We ran r2SCAN+rVV10 on C6H7ClN2O2 (P-1) and found that its energy separation ΔE to the next valence band is 0.08 eV.
We ran r2SCAN on Sr3Sc2(SeO3)6 (R-3c) and found that its electron effective mass is 6.20 m0.